{"formula": "BBaS3", "sg": "P1, No. 1", "xc": "r²SCAN+rVV10", "magnetization M [Bohr magnetons per atom]": 0.00}
{"formula": "orthorhombic bismuth tantalate", "xc": "DFT (r2SCAN)", "magnetization M [Bohr magnetons per atom]": 0.00}
{"formula": "half-Heusler BiNiY", "xc": "DFT (r2SCAN)", "magnetization M [Bohr magnetons per atom]": 0.00}
{"formula": "AgHf", "sg": "P4/nmm, No. 129", "xc": "optB86b-vdW", "magnetization M [Bohr magnetons per atom]": 0.00}
{"formula": "güggenite (Cu2MgO3)", "xc": "DFT (r2SCAN)", "magnetization M [Bohr magnetons per atom]": 0.00}
{"formula": "FeMg4O5", "sg": "C2/m, No. 12", "xc": "r²SCAN+U", "magnetization M [Bohr magnetons per atom]": 0.00}
{"formula": "Al3Se", "sg": "R-3m, No. 166", "xc": "r²SCAN+rVV10", "magnetization M [Bohr magnetons per atom]": 0.00}
{"formula": "Ge2V2O7", "sg": "C2/c", "xc": "r²SCAN+U", "magnetization M [Bohr magnetons per atom]": 0.00}
{"formula": "Hf3ZrO8", "sg": "I-42m", "xc": "r²SCAN+rVV10", "magnetization M [Bohr magnetons per atom]": 0.00}
{"formula": "MgN2Ti", "sg": "R-3m, No. 166", "xc": "r²SCANh", "magnetization M [Bohr magnetons per atom]": 0.00}
{"formula": "Fe2P2O7", "sg": "P21/c", "xc": "r²SCAN+U", "magnetization M [Bohr magnetons per atom]": 0.00}
{"formula": "cubic GeS8V4", "xc": "HSEsol", "remark": "the magnetic order is undecided", "magnetization M [Bohr magnetons per atom]": 0.00}